DFT results

r2SCAN-D4//ωB97X-D3(BJ) run on the gas-phase dissociative ionization e⁻ + MoF3Cl3 → MoF2Cl3 + F⁺ + 2 e⁻ (remark: not checked against measurements) finished: thermochemical onset at 0 K = 20.99 eV
transition-state theory on optB88-vdW//r2SCAN+rVV10 run on hydroxylated monoclinic ZrO₂ (1̄11) surface with a bridging OH density of 4.5 nm⁻², reaction O-[C3H9Si]* + MoO2Cl2 → O-MoO2Cl* + [C3H9Si]Cl at a full inhibitor layer of (dimethylamino)trimethylsilane (bound by SiMe3(NMe2) + H* → SiC3H9* + C2H7N; 3.0 per nm²), less one molecule per cell,, 1.33 nm² cell, gas at 10 Pa (remark: not checked against measurements; with estimated vibrations) finished: log10 of the site-normalised net rate (s⁻¹) at 250 °C, parallel reactions not considered = -1.3, log10 of the site-normalised net rate (s⁻¹) at 400 °C, parallel reactions not considered = 1.2, log10 of the site-normalised net rate (s⁻¹) at 550 °C, parallel reactions not considered = 0.8
transition-state theory on rev-vdW-DF2//r2SCAN+rVV10 run on bare W(110), methoxo(methyl)bis(methylcyclopentadienyl)hafnium adsorbed on a full inhibitor layer of bis(dimethylamino)dimethylsilane (bound by SiMe2(NMe2)2 → SiC4H12N* + C2H6N*; 1.3 per nm²), 1.48 nm² cell (remark: not checked against measurements; with estimated vibrations) finished: log10(k_des/s⁻¹) for molecular desorption at 150 °C = 12.1
harmonic transition-state theory on rev-vdW-DF2 run on reaction TiCp(NH)Cl3* → TiCpCl3* + NH* on N/Ti-terminated TiN(100) (remark: this method missed its lab check on barriers) finished: log10 kf(200 °C) in s⁻¹ = -10.1, log10 kf(300 °C) in s⁻¹ = -5.8, log10 kf(400 °C) in s⁻¹ = -2.8, log₁₀(k_−1/s⁻¹), reverse step, per site with θ = 1 for each reacting adsorbate, T = 300 °C = 7.1
RPBE ΔSCF on r2SCAN+rVV10 geometries run on bare NiSi(010), in the setting Pnma, whose b is the shortest axis, surface Si atom (bonded to 4 Ni and Si, and to Cl of the adsorbate; level with the adsorbate-free surface's top heavy atom) beside intact adsorbed WOCl4, coverage 0.89 per nm² (remark: its lab check passed, but had no case like this; the thin slab distorts; the surface is metastable, as it has a lower form; at best metastable, as a reacted form is lower) finished: Si 2p3/2 XPS peak position on a Fermi-referenced binding-energy scale calibrated with one measured line = 99.91 eV, Si 2p3/2 CLS relative to the substrate component = 0.23 eV
RPBE run on host Hf-O bond close to the interface of an amorphous HfO₂ film on amorphous InGaZn₄O₇, 1.7 Å into the amorphous HfO2 from interface 2, total charge 0, reaction: among the atoms of Hf-O + HF, a step that breaks In-F, Zn-F, Hf-O, Hf-O and O-H and forms Zn-O, O-H, Hf-F and Hf-F (remark: one path at one site in one model; a more direct path may be much lower; may include a change elsewhere in the stack; not checked against measurements) finished: transition-state energy, ETS, with the bare neutral site and HF in the gas phase as the energy zero = 2.12 eV
r2SCAN run on bixbyite indium oxide (Ia3̄, cubic), point defect Pd(In), S6-symmetric In site, charge +1 finished: Pd-O bond length (6 nearest O atoms) = 2.04 Å, longitudinal force constant ΦL(Pd–O) for the 6 O atoms nearest to Pd = 7.6 eV/Å²
r2SCAN+rVV10 on rescaled r2SCAN geometries run on scandium trialuminide (Pm3̄m, cubic), point defect Bᵢ, under 1 bar each of B2H6 and H2, if no compound forms (remark: not checked against measurements) finished: log10 of the equilibrium concentration of dissolved B in atoms per host atom at 100 °C = -14.3, log10 of the equilibrium concentration of dissolved B in atoms per host atom at 400 °C = -5.7
HSE06 run on hexagonal La2O3 (P-3m1), F on O's site, charge 0, spin 1/2, on the O site with 6 La at a mean 2.73 Å, about C3v symmetry, nucleus: La with 6 O at 2.33 to 2.79 Å and 1 F at 2.79 Å, 3.73 Å from the atom with the most spin, mean of 3 alike (remark: this charge is never the stable one; the defect's images may have set the spin's place) finished: integrated spin magnetization in the atom's Voronoi volume = 0.051 electrons, Np↑ − Np↓ in the atom's PAW sphere = 0.002 electrons, d-orbital spin population in the atom's PAW sphere = 0.022 electrons, f-orbital spin population in the atom's PAW sphere = 0.008 electrons
r2SCAN run on SnO2 (P42/mnm) with W on 6.25% of the Sn sites (1.7×10²¹ cm⁻³), periodic array of neutral dopants, at the undoped r2SCAN lattice, no spin-orbit coupling (remark: not checked against measurements; dopant states pin the Fermi level, so the carrier count is an estimate) finished: EV(doped) − EV(undoped) with the host cores aligned = -0.049 eV, retained spectral weight at the valence band maximum (VBM) = 99 %, projection of the VBM state onto W = 0.0 %, exchange splitting of the valence band maximum (minority minus majority spin) = 0.003 eV, dopant-induced CB edge shift (host-core reference) = 0.158 eV, Bloch spectral weight of the CB edge = 81 %
r2SCAN run on Cu at the Σ9 (221)[1-10] symmetric tilt grain boundary in bcc Mo, most stable interstitial site, one solute atom per 0.89 nm² (remark: this method missed its lab check) finished: E_seg vs. substitutional solute in bulk Mo (E_seg < 0: segregation favored) = -1.08 eV
LAK + Boltzmann transport with a constant mean free path run on TaPtTe5 (Cmcm), r2SCAN structure, axes a < b < c (remark: not checked against measurements; without dispersion, so weakly bound layers or chains may lie too far apart) finished: transverse orbital magnetoresistance Δρ/ρ at Bλ = 100 T nm (averaged over three axes) = 2.4 %, transverse orbital magnetoresistance Δρ/ρ at Bλ = 1000 T nm (averaged over three axes) = 61 %, orbital contribution to the longitudinal magnetoresistance at Bλ = 100 T nm, averaged over x, y and z = 1.1 %, orbital contribution to the longitudinal magnetoresistance at Bλ = 1000 T nm, averaged over x, y and z = 14 %
binary-encounter-Bethe (BEB) theory on Hartree-Fock orbitals with an ωB97M-V threshold run on gaseous ZrF3Cl, name: chlorotrifluorozirconium (remark: not checked against measurements; Hartree-Fock's electronic state may differ from DFT's) finished: total electron-impact ionization cross section Q_ion(15 eV) = 0.470 Å², total electron-impact ionization cross section Q_ion(20 eV) = 1.83 Å², total electron-impact ionization cross section Q_ion(30 eV) = 4.64 Å², total electron-impact ionization cross section Q_ion(50 eV) = 7.40 Å², total electron-impact ionization cross section Q_ion(70 eV) = 8.47 Å², total electron-impact ionization cross section Q_ion(100 eV) = 8.82 Å²
LDA on r2SCAN+rVV10 geometries run on Hf on the Zr sublattice at the 180° domain boundary on (010) in polar orthorhombic ZrO₂ (Pca2_1, No. 29), with the tetragonal pattern kept and the polar layers in register, charge 0, defect at (0, 0, 0) of the non-polar parent's cell, one defect per 54 Å² of wall (remark: not checked against measurements) finished: binding energy of the defect to the domain wall, positive for attraction = 0.004 eV, energy difference between the two domains (absolute value) = 0.001 eV
r2SCAN+rVV10 run on layered hexagonal (held flat) AlN with B on 12.5% of the cation sites, stress-free, one quasi-random Al42B6N48 cell (remark: not checked against measurements) finished: a-axis length = 3.155 Å, unit-cell edge c = 4.407 Å
rev-vdW-DF2//r2SCAN+rVV10 run on NO/Ge(100)-p(2×2), clean surface with buckled dimers, coverage 0.78 per nm², intact (remark: the same calculation in r2SCAN+rVV10 missed its lab check) finished: adsorbate binding energy Eb (more negative = stronger binding) = -0.87 eV
LAK on r2SCAN geometries run on non-crystalline In-Ga oxide of metal composition In:Ga = 1:5, In atom (neighbours O at 2.08, 2.11, 2.11, 2.11 and 2.35 Å; nearest metal Ga at 3.17 Å; 2.85 Å from the defect) at an O vacancy holding two H (charge +1; as two H on metals; the missing O was bonded to 1 In and 3 Ga; nearest metals Ga at 2.1 Å, Ga at 2.3 Å, In at 2.3 Å, Ga at 2.9 Å and In at 3.6 Å) (remark: a learned potential made the glass; the structure isn't a minimum in HSE06; this form is never the stable one in HSE06) finished: local s spin magnetization inside the PAW sphere = -0.002 electrons, np↑ − np↓ within the atomic PAW sphere = -0.003 electrons, d-orbital spin population in the atom's PAW sphere = -0.001 electrons
r2SCAN+rVV10 run on BuOH adsorbed on amorphous Al2O3 with 7.2 OH per nm², coverage 0.90 per nm², intact (remark: one small patch, and a learned potential made the glass; the surface is metastable, as it has a lower form) finished: surface distortion energy = 0.38 eV, adsorbate distortion energy = 0.06 eV, interaction energy of the deformed adsorbate and surface = -1.76 eV, non-local van der Waals contribution to the adsorption energy = -0.38 eV
r2SCAN with HSE06 band edges run on indium nitride, point defect As(In), with the pure elements as reservoirs (remark: an unsure finite-size correction; not checked against measurements) finished: defect formation energy at mid-gap = -0.93 eV, favoured charge state with the Fermi energy at the middle of the band gap = 2 e
HSE06 ΔSCF run on Si₂N₂O on (001)-oriented Si, Si atom (bonded to 4 N at 1.69 to 1.77 Å; 3.8 Å into the amorphous Si2N2O from the interface) in a stack (remark: atoms' shifts narrowly missed their lab check; one small model of the interface; the frozen core made Si's shifts 12% too large in test molecules; includes this model's interface dipole) finished: EB − ⟨EB⟩ for Si 2p (average taken inside the Si layer) = 2.69 eV
HSE06-D3(BJ)//r2SCAN+rVV10 run on Si(100)-(2×1), with one H on each dimer atom, etch step (*Si)2(*SiH)SiH + H2O(g) + H2O(g) → (*Si)(*SiH)SiH(OH) + *SiH + H2O(g) (H2O breaking the Si-Si back bond, with a second H2O as the proton's relay), 1.18 nm² cell (remark: r2SCAN+rVV10 missed its lab check on barriers) finished: activation barrier relative to the adsorbed state = 1.69 eV, apparent activation barrier relative to the separated reactants = 1.10 eV, Ea,rev (from the adsorbed products) = 1.39 eV, overall barrier including desorption (largest rise from any state to a later one) = 1.69 eV
r2SCAN+rVV10 run on β-Si₃N₄(0001) (NH₂: 6.0 nm⁻², NH: 6.0 nm⁻²), gain peak (mostly the symmetric N-H stretch of weakly hydrogen-bonded NH2 bonded to Si) in the infrared difference spectrum (after less before, reacting groups only, field normal to the surface, 20 cm-1 line width) of the step N-H* + SiMe2(NMe2)2 → N-SiMe(NMe2)2* + CH4, 1.5 nm² cell (remark: such values missed their lab check in r2SCAN+rVV10; the product may have lower forms) finished: harmonic wavenumber = 3467 cm^-1
r2SCAN + Landauer transport run on interstitial oxygen at an asymmetric 70° grain boundary in hexagonal close-packed ruthenium, boundary planes (10 6̄ 4̄ 1)/(8 6̄ 2̄ 9̄), site ranked 41 of 137 from the most stable by a learned potential, 0.99 solute atoms per nm² (remark: this method missed its lab check on pure metals' clean boundaries; it moved off that site as it relaxed) finished: segregation-induced change in GB specific resistance = 0.003 fΩ m², Sharvin-corrected specific resistance = 0.762 fΩ m², mean electron reflectance with the (10 6̄ 4̄ 1) grain as the incident side = 51.7 %, mean electron reflectance with the (8 6̄ 2̄ 9̄) grain as the incident side = 57.5 %, Landauer conductance per unit area = 0.7164 ×10¹⁵ S/m²
HSE06 run on beta-gallium oxide (C2/m, monoclinic), point defect Ta(Ga), in its lowest form at each charge (remark: not checked against measurements) finished: transition level ε(2+/+) measured from the VBM = 3.85 eV, d(ET − EV)/dp, +2/+1 level = 2 meV/GPa, pressure derivative of the (+2/+1) level depth below the conduction-band minimum = 44 meV/GPa